{"formula": "Zr2VS4Te2", "case": "sheet", "xc": "HSE06", "density of states N(E) averaged over approximately E_F ± 0.4 eV [states/eV per atom]": 0.179, "spin polarisation near the Fermi level [%]": 35.73, "largest single-site spin moment (m_max) [μ_B]": 1.739}
{"formula": "MnCr₂Ti", "sg": "#216", "case": "vanadium atom occupying a Cr lattice site (next to 4 Cr and 4 Ti), 1 in every 16 substituted", "xc": "HSE03", "density of states N(E) averaged over approximately E_F ± 0.4 eV [states/eV per atom]": 0.690}